DFT results

CsInF3 [Fm-3m] by r²SCAN+rVV10 → shear modulus μ 14 GPa, Young's modulus of elasticity 37 GPa